When the (001) surface of As4 Tc1 (P-1) is calculated with r2SCAN meta-GGA, the surface energy σ is 0.7 J m-2.
When the (0001) surface of Be2 C3 W2 (P6_3/mmc) is calculated with r2SCAN meta-GGA, the surface energy σ is 1.5 J m-2.
We ran r2SCAN meta-GGA on the (001) surface of O5 V4 (I4/m) and found that its surface energy σ is 1.2 J m-2.
When the (11-24) surface of NiAs-type CrSe (P63/mmc) is calculated with r²SCAN+rVV10, the surface energy σ is 0.8 J m-2.